Computed values

Calculations on a nitrogen-on-sulfur substitution (NS) (next to 5 Zr) in tetragonal Zr₃HfSi₄S₄ (space group No. 107) (1 out of 8) with PET-OMat-S (machine-learned potential) yield a substitution energy E_sub of 1.82 eV.

With DFT-PBEsol, we obtain for the (11-20) surface of Ga2CO (space group R3m) (4.9 Å film) a theoretical band gap of 0.00 eV.

With DFT-PBEsol, we obtain for a neutral molybdenum-site vacancy (VMo) (next to 6 Se) in trigonal Mo₃WS₄Se₄ (space group No. 156) (36-atom supercell) a total spin moment ms of the cell of 0.091 μ_B and a maximum site-projected spin moment of 0.015 μ_B.

With hybrid DFT (HSE06), we obtain for monoclinic GaAlIn₂Sc₂N₆ (space group No. 8) a theoretical band gap of 2.95 eV.

With DFT (LDA), we obtain for a free-standing 2D crystal of 1T-hafnium disulphide (space group No. 164) (thickness of 4 layers) a conduction band minimum below the vacuum level of 5.45 eV.

With DFT (LDA), we obtain for trigonal PtSn₂S₄Se₂ (space group No. 156) (remark: doubtful: it includes the strain energy of another functional's geometry) a ΔHf of -0.46 eV atom⁻¹.

Calculations on the (100) surface of Zn5S4Te (space group I-4m2) (3.9 Å film) with r2SCAN+D3(BJ) yield an E_vac − E_VBM of 5.14 eV.

With PBE+D3(BJ), we obtain for the neutral selenium self-interstitial (Seᵢ) in trigonal Hg₆SeTe₅ (space group No. 156) (36-atom simulation cell, with respect to the elemental phases) (remark: doubtful: it includes the strain energy of another functional's geometry) a formation energy of 0.93 eV.

Calculations on the (311) surface of ThB6 (space group Pm-3m) (3.7 Å film) with r2SCAN+D4 yield a work function φ of 3.91 eV. Experiment gives ThB6 (Pm-3m) a work function of 2.92 eV (thermionic emission).

Calculations on the (100) surface of Pb2SSe (space group Pmn21) (8.6 Å film) with DFT-PBEsol yield a surface formation energy of 0.33 J/m².

With DFT (LDA), we obtain for orthorhombic Sn₃MgO₄ (space group No. 38) a theoretical min. direct gap of 1.982 eV.

Calculations on tetragonal Ga₂Au (space group No. 140) with PBE+D3(BJ) yield an average DOS within approximately ±0.4 eV of the Fermi level of 0.344 states/eV per atom.